First-principles data

## perovskite-phase SrTiO3 with Ce occupying 1 of the Ti sites in 8 formula units, stress-free, space group R3, pseudocubic axes a ≤ b ≤ c, single domain at 0 K and fixed strain
DFT (LDA) results
remark: the same calculation in r2SCAN+rVV10 missed its lab check; the cell is polar, so this may be a frozen ferroelectric's response; omits the quantum motion that keeps real SrTiO3 non-polar
mean static permittivity: 50.8
static permittivity along a: 50.8
static permittivity along b: 50.8
static permittivity along c: 50.8

## rutile-type TiO2 with 1 Zr substituted for Ti per 8 formula units, single-domain C2/m phase at 0 K, (001) thin film with 0% in-plane biaxial strain, axes as in undistorted rutile, a ≤ b, strain held fixed
DFT-PBEsol results
remark: the same calculation in r2SCAN+rVV10 missed its lab check; undoped rutile TiO2 comes out much too soft
mean static permittivity: 235
static permittivity normal to the film: 314
static permittivity along a: 195
static permittivity along b: 195
static permittivity along c: 313

## monoclinic (P21/c) ZrO2 with Gd on 6.25% of the cation sites, Ga on 6.25% of the cation sites and compensating vacancies on 3.12% of the O sites, stress-free, one quasi-random Zr28Gd2Ga2O62 cell
DFT (LDA) results
mean static permittivity (at fixed strain): 19.9
lowest principal static permittivity (at fixed strain): 17.1
middle principal static permittivity (at fixed strain): 20.9
highest principal static permittivity (at fixed strain): 21.8

## HfO2 in the polar orthorhombic Pca2_1 structure with Al replacing 6.25% of the cations and O vacancies on 1.56% (compensating) and 1.56% (uncompensated) of the O sites, fully relaxed, single Hf30Al2O62 SQS
r2SCAN+rVV10 results
remark: not checked against measurements
mean static permittivity (at fixed strain): 22.4
mean optical permittivity: 4.82
static permittivity along the long axis a (at fixed strain): 19.5
static permittivity along b (at fixed strain): 22.8
static permittivity along the polar axis c (at fixed strain): 24.7

## Gd-doped tetragonal (P42/nmc) Hf0.5Zr0.5O2 with Gd on 12.5% of cation sites and compensating vacancies on 3.12% of O sites, coherent with the (111) plane of the polar phase at 0% biaxial strain, in its own most stable orientation, one SQS supercell (Hf14Zr14Gd4O62)
DFT (LDA) results
remark: the same calculation in r2SCAN+rVV10 missed its lab check; the tetragonal cell is distorted, and is tetragonal only on average; nearer to cubic than to tetragonal
mean static permittivity (at fixed strain): 30.1
static permittivity normal to the film (at fixed strain, with its fourfold axis at about 55° to the film's normal): 26.5
lowest principal static permittivity (at fixed strain): 26.0
middle principal static permittivity (at fixed strain): 30.4
highest principal static permittivity (at fixed strain): 33.8

## rutile TiO2/SnO2 (100) superlattice, 3 and 1 cation planes in turn, stress-free, space group P2, the ideal rutile cell's axes, single domain at 0 K and fixed strain
r2SCAN+rVV10 with PBEsol's Born charges and ε∞ results
remark: this method missed its lab check; functionals disagree on whether it's polar; the cell is polar, so this may be a frozen ferroelectric's response; undoped rutile TiO2 comes out much too soft
mean static permittivity: 228
static permittivity normal to the layers: 40.5
static permittivity along a: 40.5
static permittivity along b: 64.1
static permittivity along c: 580

## monoclinic polymorph of Hf0.5Zr0.5O2 (space group P21/c), coherent with the (101) plane of the polar phase at +3% biaxial strain, in its own most stable orientation, one SQS supercell (Hf16Zr16O64)
DFT-r2SCAN results
remark: not checked against measurements
mean static permittivity (at fixed strain): 19.0
static permittivity normal to the film (at fixed strain, with its long axis at about 45° to the film's normal, its twofold axis in the film's plane and the normal within its obtuse angle): 20.5
mean optical permittivity: 4.82
lowest principal static permittivity (at fixed strain): 15.8
middle principal static permittivity (at fixed strain): 19.7
highest principal static permittivity (at fixed strain): 21.6

## tetragonal (P42/nmc) HfO2 with Al on 6.25% of the cation sites and compensating vacancies on 1.56% of the O sites, stress-free, one quasi-random Hf30Al2O63 cell
DFT-r2SCAN results
remark: the same calculation in r2SCAN+rVV10 missed its lab check; the tetragonal cell is distorted, and is tetragonal only on average
mean static permittivity (at fixed strain): 29.8
lowest principal static permittivity (at fixed strain): 21.4
middle principal static permittivity (at fixed strain): 32.3
highest principal static permittivity (at fixed strain): 35.6

## monoclinic ZrO2, space group P21/c, doped with dysprosium (12.5% of cation sites) and containing 3.12% compensating oxygen vacancies, fully relaxed, single Zr28Dy4O62 SQS
DFT-HSE06 results
mean static permittivity (at fixed strain): 19.2
lowest principal static permittivity (at fixed strain): 16.7
middle principal static permittivity (at fixed strain): 19.6
highest principal static permittivity (at fixed strain): 21.2

## vacancy-compensated Y-doped Pca2₁ ZrO2, Y on 6.25% of cation sites and vacancies on 1.56% of O sites, (001) layer biaxially strained by 0%, one Zr30Y2O63 quasirandom cell, no configurational averaging
DFT-r2SCAN results
remark: not checked against measurements
mean static permittivity (at fixed strain): 26.0
static permittivity normal to the film (at fixed strain): 28.9
mean optical permittivity: 4.94
static permittivity along the long axis a (at fixed strain): 21.7
static permittivity along b (at fixed strain): 27.4
static permittivity along the polar axis c (at fixed strain): 28.9

## polar orthorhombic (Pca21) Hf0.5Zr0.5O2 with La on 6.25% of the cation sites and compensating vacancies on 1.56% of the O sites, (111) film at -2% biaxial strain, one quasi-random Hf15Zr15La2O63 cell
DFT-PBEsol results
remark: not checked against measurements
mean static permittivity (at fixed strain): 25.0
static permittivity normal to the film (at fixed strain): 27.1
mean optical permittivity: 5.28
static permittivity along the long axis a (at fixed strain): 21.9
static permittivity along b (at fixed strain): 25.7
static permittivity along the polar axis c (at fixed strain): 27.3

## tetragonal (P42/nmc) ZrO2 with La on 12.5% of the cation sites and compensating vacancies on 3.12% of the O sites, with the dopants filling adjacent cation planes in turn, normal to the polar phase's a axis, stress-free, Zr28La4O62 cell
r2SCAN+rVV10 results
remark: this method missed its lab check; the tetragonal cell is distorted, and is tetragonal only on average; the cell is held, and may deform if free; functionals disagree widely
mean static permittivity (at fixed strain): 49.7
lowest principal static permittivity (at fixed strain): 28.5
middle principal static permittivity (at fixed strain): 36.0
highest principal static permittivity (at fixed strain): 84.5

## monoclinic ZrO2, space group P21/c, doped with strontium (6.25% of cation sites) and containing 3.12% compensating oxygen vacancies, coherent with the (111) plane of the polar phase at +2% biaxial strain, in its own most stable orientation, one SQS supercell (Zr30Sr2O62)
r2SCAN+rVV10 results
remark: not checked against measurements
mean static permittivity (at fixed strain): 21.1
static permittivity normal to the film (at fixed strain, with its long axis at about 55° to the film's normal, its twofold axis at about 55° to the film's normal and the normal within its obtuse angle): 21.5
mean optical permittivity: 4.88
lowest principal static permittivity (at fixed strain): 18.3
middle principal static permittivity (at fixed strain): 21.8
highest principal static permittivity (at fixed strain): 23.2

## polar orthorhombic (Pca21) HfO2 with Al on 6.25% of the cation sites and compensating vacancies on 1.56% of the O sites, (001) film at -1% biaxial strain, one quasi-random Hf30Al2O63 cell
DFT-PBEsol results
remark: not checked against measurements
mean static permittivity (at fixed strain): 23.2
static permittivity normal to the film (at fixed strain): 26.3
mean optical permittivity: 5.04
static permittivity along the long axis a (at fixed strain): 19.9
static permittivity along b (at fixed strain): 23.5
static permittivity along the polar axis c (at fixed strain): 26.3

## vacancy-compensated Ba-doped Pca2₁ Hf0.5Zr0.5O2, Ba on 6.25% of cation sites and vacancies on 3.12% of O sites, fully relaxed, single Hf15Zr15Ba2O62 SQS
DFT-r2SCAN results
mean static permittivity (at fixed strain): 24.4
static permittivity along the long axis a (at fixed strain): 22.1
static permittivity along b (at fixed strain): 24.5
static permittivity along the polar axis c (at fixed strain): 26.8

## ZrO2:Gd,Nb (6.25 and 6.25 cat%, respectively) in the monoclinic P21/c phase, fully relaxed, single Zr28Gd2Nb2O64 SQS
DFT (LDA) results
mean static permittivity (at fixed strain): 20.4
lowest principal static permittivity (at fixed strain): 16.4
middle principal static permittivity (at fixed strain): 21.4
highest principal static permittivity (at fixed strain): 23.3

## Ca-doped tetragonal (P42/nmc) HfO2 with Ca on 6.25% of cation sites and compensating vacancies on 3.12% of O sites, coherent with the (111) plane of the polar phase at -2% biaxial strain, in its own most stable orientation, one SQS supercell (Hf30Ca2O62)
DFT-PBEsol results
remark: the same calculation in r2SCAN+rVV10 missed its lab check; the tetragonal cell is distorted, and is tetragonal only on average
mean static permittivity (at fixed strain): 23.5
static permittivity normal to the film (at fixed strain, with its fourfold axis at about 55° to the film's normal): 25.7
lowest principal static permittivity (at fixed strain): 21.4
middle principal static permittivity (at fixed strain): 23.0
highest principal static permittivity (at fixed strain): 26.0

## P21/c Hf0.5Zr0.5O2 with 12.5% of the cations replaced by Ce, coherent with the (001) plane of the polar phase at 0% biaxial strain, in its own most stable orientation, one SQS supercell (Hf14Zr14Ce4O64)
DFT-r2SCAN results
remark: not checked against measurements
mean static permittivity (at fixed strain): 20.8
static permittivity normal to the film (at fixed strain, with its long axis along the film's normal and its twofold axis in the film's plane): 17.8
mean optical permittivity: 4.97
lowest principal static permittivity (at fixed strain): 17.5
middle principal static permittivity (at fixed strain): 22.1
highest principal static permittivity (at fixed strain): 22.7

## Hf0.5Zr0.5O2 in the tetragonal P42/nmc phase with 3.12% gadolinium and 3.12% tantalum substitution on the cation sublattice, fully relaxed, single Hf15Zr15GdTaO64 SQS
DFT (LDA) results
remark: the same calculation in r2SCAN+rVV10 missed its lab check; the cell is held, and may deform if free; functionals disagree widely
mean static permittivity (at fixed strain): 51.9
lowest principal static permittivity (at fixed strain): 19.9
middle principal static permittivity (at fixed strain): 64.8
highest principal static permittivity (at fixed strain): 70.9

## perovskite-phase SrTiO3 with Zr occupying 1 of the Ti sites in 4 formula units, (110) film coherently strained to SrRuO3, space group P1, pseudocubic axes a ≤ b, single domain, 0 K, constant strain
r2SCAN+rVV10 with PBEsol's Born charges and ε∞ results
remark: this method missed its lab check; a very soft mode makes the permittivity uncertain normal to the film; for one orientation of the dopants; the cell is polar, so this may be a frozen ferroelectric's response; omits the quantum motion that keeps real SrTiO3 non-polar
mean static permittivity: 99.3
static permittivity normal to the film: 135
static permittivity along a: 102
static permittivity along b: 118
static permittivity along c: 77.7

## ZrO2:(In,Nb) in the polar Pca2₁ phase, on 3.12% and 3.12% of cation sites respectively, fully relaxed, single Zr30InNbO64 SQS
DFT-HSE06 results
mean static permittivity (at fixed strain): 25.3
static permittivity along the long axis a (at fixed strain): 21.2
static permittivity along b (at fixed strain): 27.4
static permittivity along the polar axis c (at fixed strain): 27.2

## vacancy-compensated B-doped Pca2₁ Hf0.5Zr0.5O2, B on 6.25% of cation sites and vacancies on 1.56% of O sites, fully relaxed, single Hf15Zr15B2O63 SQS
DFT-HSE06 results
mean static permittivity (at fixed strain): 22.7
static permittivity along the long axis a (at fixed strain): 18.7
static permittivity along b (at fixed strain): 23.6
static permittivity along the polar axis c (at fixed strain): 25.9

## tetragonal (P42/nmc) HfO2 with N on 3.12% of the anion sites and compensating vacancies on 1.56% of the O sites, clamped to the polar phase's (001) plane at +2% biaxial strain, in its own lowest orientation, Hf32O61N2 cell
r2SCAN+rVV10 results
remark: this method missed its lab check; the tetragonal cell is distorted, and is tetragonal only on average
mean static permittivity (at fixed strain): 31.1
static permittivity normal to the film (at fixed strain, with its fourfold axis in the film's plane): 34.7
lowest principal static permittivity (at fixed strain): 19.6
middle principal static permittivity (at fixed strain): 32.0
highest principal static permittivity (at fixed strain): 41.5

## tetragonal ZrO2 (P42/nmc), polar-phase (001) in-plane lattice, ε∥ = -2%, this phase in its lowest-energy epitaxial orientation
DFT-PBEsol results
remark: the same calculation in r2SCAN+rVV10 missed its lab check
mean static permittivity (at fixed strain): 41.1
static permittivity normal to the film (at fixed strain, with its fourfold axis in the film's plane): 56.1
lowest principal static permittivity (at fixed strain): 19.6
middle principal static permittivity (at fixed strain): 47.6
highest principal static permittivity (at fixed strain): 56.1

## perovskite SrTiO3 with 2 N for O and 1 O vacancy in 4 formula units, lowest arrangement found, stress-free, space group P1, pseudocubic axes a ≤ b ≤ c, single domain at 0 K and fixed strain
r2SCAN+rVV10 with PBEsol's Born charges and ε∞ results
remark: this method missed its lab check; the cell is polar, so this may be a frozen ferroelectric's response; omits the quantum motion that keeps real SrTiO3 non-polar
mean static permittivity: 67.4
static permittivity along a: 64.0
static permittivity along b: 57.3
static permittivity along c: 80.8

## monoclinic (P21/c) Hf0.5Zr0.5O2 with Sc on 6.25% of the cation sites and F on 3.12% of the anion sites, stress-free, one quasi-random Hf15Zr15Sc2O62F2 cell
DFT-PBEsol results
mean static permittivity (at fixed strain): 19.0
lowest principal static permittivity (at fixed strain): 15.8
middle principal static permittivity (at fixed strain): 19.8
highest principal static permittivity (at fixed strain): 21.3

## monoclinic Hf0.5Zr0.5O2, space group P21/c, doped with gallium (6.25% of cation sites) and containing 1.56% compensating oxygen vacancies, coherent with the (001) plane of the polar phase at -1% biaxial strain, in its own most stable orientation, one SQS supercell (Hf15Zr15Ga2O63)
r2SCAN+rVV10 results
remark: not checked against measurements
mean static permittivity (at fixed strain): 18.3
static permittivity normal to the film (at fixed strain, with its long axis along the film's normal and its twofold axis in the film's plane): 15.9
mean optical permittivity: 4.71
lowest principal static permittivity (at fixed strain): 15.4
middle principal static permittivity (at fixed strain): 19.4
highest principal static permittivity (at fixed strain): 20.1

## tetragonal (P42/nmc) ZrO2 with Al on 6.25% of the cation sites, Ga on 6.25% of the cation sites and compensating vacancies on 3.12% of the O sites, stress-free, one quasi-random Zr28Al2Ga2O62 cell
DFT-PBEsol results
remark: the same calculation in r2SCAN+rVV10 missed its lab check; the tetragonal cell is distorted, and is tetragonal only on average
mean static permittivity (at fixed strain): 30.7
lowest principal static permittivity (at fixed strain): 22.0
middle principal static permittivity (at fixed strain): 32.5
highest principal static permittivity (at fixed strain): 37.7

## anatase-phase TiO2, film orientation: (101), biaxial strain: +2%, SG: C2/m, axes: ideal anatase cell, T: 0 K, single domain, constant strain
r2SCAN+rVV10 with PBEsol's Born charges and ε∞ results
remark: this method missed its lab check
mean static permittivity: 57.8
static permittivity normal to the film: 46.6
static permittivity along a: 51.6
static permittivity along b: 93.2
static permittivity along c: 28.6

## Ti-doped tetragonal ZrO2 (P42/nmc) with 6.25% of the cation sites substituted, coherent with the (111) plane of the polar phase at +1% biaxial strain, in its own most stable orientation, one SQS supercell (Zr30Ti2O64)
r2SCAN+rVV10 results
remark: this method missed its lab check
mean static permittivity (at fixed strain): 48.3
static permittivity normal to the film (at fixed strain, with its fourfold axis at about 55° to the film's normal): 38.9
lowest principal static permittivity (at fixed strain): 18.6
middle principal static permittivity (at fixed strain): 49.5
highest principal static permittivity (at fixed strain): 76.9

## rs-MgO (16-f.u. supercell, 2 Mg replaced with Be), lowest arrangement found, stress-free, space group Cc, pseudocubic axes a ≤ b ≤ c, single domain at 0 K and fixed strain
DFT (LDA) results
remark: the same calculation in r2SCAN+rVV10 missed its lab check; r2SCAN+rVV10 misses the rise in permittivity seen in real (Be,Mg)O films
mean static permittivity: 9.75
static permittivity along a: 9.86
static permittivity along b: 9.91
static permittivity along c: 9.47

## P21/c Hf0.5Zr0.5O2 with 6.25% of the cations replaced by Ce, fully relaxed, single Hf15Zr15Ce2O64 SQS
DFT (LDA) results
mean static permittivity (at fixed strain): 19.3
lowest principal static permittivity (at fixed strain): 16.0
middle principal static permittivity (at fixed strain): 19.9
highest principal static permittivity (at fixed strain): 22.0